formula	symmetry	system	theory	palladium Bader net charge at a total defect charge of +1 [e]	palladium Bader net charge at a total defect charge of 0 [e]	palladium Bader net charge at a total defect charge of -1 [e]	palladium Bader net charge at a total defect charge of -3 [e]	palladium Bader net charge at a total defect charge of -4 [e]
ordered Hf0.5Zr0.5O2	P21	palladium at the hafnium position, an ordered alloy	r2SCAN	1.56	1.50	1.30	0.62	0.14